BaPdPtBi2 (P21/m) was studied in r2SCAN+rVV10, where its ρλ along the worst axis equals 48.8 ×10⁻¹⁶ Ω m².
EuAg4In8 (I4/mmm) was studied in r²SCAN, where its average Bader volume of Eu equals 22.8 Å3, its average Bader volume of Ag equals 20.7 Å3 and its average Bader volume of In equals 23.7 Å3.